Formula & Space group & Case & Theory & Result \\
\hline
monoclinic Mg$_2$SnHg$_3$Se$_3$Te$_3$ & Cm & - & PET-MAD-S 1.6 (machine-learned potential) & lowest optical phonon frequency at Γ (imaginary shown as negative) 24.97 cm⁻¹ \\
rhombohedral Lu$_2$OSeF$_2$ & R-3m & (11-20) biaxial strain, ε = +1% & PBEsol & lowest optical phonon frequency at Γ (imaginary shown as negative) 50.54 cm⁻¹; relative permittivity ε$_r$ (electronic contribution, averaged over directions) 5.108; orientationally averaged refractive index in the long-wavelength limit 2.260 \\
Y6O & P-31m & - & PBEsol & lowest optical phonon frequency at Γ (imaginary shown as negative) 99.05 cm⁻¹; phonon-limited basal-plane resistivity at 300 K 94.04 micro-ohm cm; phonon-limited resistivity along the c axis at 300 K 46.44 micro-ohm cm; λ 0.598; mean free path l$_e$ of conduction electrons at 300 K 2.011 nm \\
Hg3STe2 & Cmc21 & - & Stillinger-Weber (force field) & lowest optical phonon frequency at Γ (imaginary shown as negative) 41.73 cm⁻¹ \\
trigonal Co$_5$Pd & P-3m1 & under 5 GPa & CHGNet 0.3.0 (machine-learned potential) & lowest optical phonon frequency at Γ (imaginary shown as negative) 26.01 cm⁻¹ \\
tetragonal ordered Hf$_{0.5}$Zr$_{0.5}$O$_2$ & I-4m2 & (001) biaxial strain, ε = -0.75% & r2SCAN & lowest optical phonon frequency at Γ (imaginary shown as negative) 129.7 cm⁻¹; average lattice thermal conductivity at 300 K 13.44 W/(m·K); lattice thermal conductivity perpendicular to the c axis at 300 K 16.75 W/(m·K); lattice thermal conductivity κ$_L$ along c at 300 K 6.825 W/(m·K); isotopically pure lattice thermal conductivity κ$_{pure}$ at 300 K, averaged over x, y and z 13.53 W/(m·K) \\
tetragonal TaNiCu$_2$ & P4mm & - & PBEsol & lowest optical phonon frequency at Γ (imaginary shown as negative) 128.2 cm⁻¹ \\
hexagonal NaAlPH & P6$_3$mc & under 5 GPa & PBEsol & lowest optical phonon frequency at Γ (imaginary shown as negative) 102.5 cm⁻¹; relative permittivity ε$_r$ (electronic contribution, averaged over directions) 6.245; orientationally averaged refractive index in the long-wavelength limit 2.499; Δn (n$_e$ − n$_o$) -0.368 \\
tetragonal K$_2$TeBr$_4$ & I4/mmm & - & BEEF-vdW & lowest optical phonon frequency at Γ (imaginary shown as negative) 32.89 cm⁻¹ \\
rhombohedral ordered YTe$_{0.5}$S$_{0.5}$ & R3m & - & PBEsol & lowest optical phonon frequency at Γ (imaginary shown as negative) 127.8 cm⁻¹ \\
BaRu2Sn2 & I4/mmm & - & SevenNet-l3i5 (machine-learned potential) & lowest optical phonon frequency at Γ (imaginary shown as negative) 68.82 cm⁻¹ \\
hexagonal Ru$_7$Ir & P-6m2 & - & PBEsol & lowest optical phonon frequency at Γ (imaginary shown as negative) 67.76 cm⁻¹; phonon-limited basal-plane resistivity at 300 K 6.941 micro-ohm cm; phonon-limited resistivity along the c axis at 300 K 7.634 micro-ohm cm; λ 0.411; mean free path l$_e$ of conduction electrons at 300 K 8.061 nm \\
trigonal ditantalum carbide (Ta$_2$C) & P-31m & - & PET-OMat-S (machine-learned potential) & lowest optical phonon frequency at Γ (imaginary shown as negative) 97.82 cm⁻¹ \\
hexagonal RbCdP & P6$_3$/mmc & - & PBEsol+D3(BJ) & lowest optical phonon frequency at Γ (imaginary shown as negative) 48.78 cm⁻¹ \\
monoclinic palladium diselenide (PdSe$_2$) & P2$_1$/c & (001) biaxial strain, ε = +1% & r²SCAN+rVV10 & lowest optical phonon frequency at Γ (imaginary shown as negative) 75.73 cm⁻¹ \\
trigonal NbMoSSe$_3$ & P3m1 & - & r²SCAN+D3(BJ) & lowest optical phonon frequency at Γ (imaginary shown as negative) 24.31 cm⁻¹ \\